DFT results

1. LiHTe in Ama2: DFT-LDA formation enthalpy -0.44 eV atom⁻¹
2. BaZnIn₃ in I4mm: HSE06 hybrid DFT formation enthalpy -0.43 eV atom⁻¹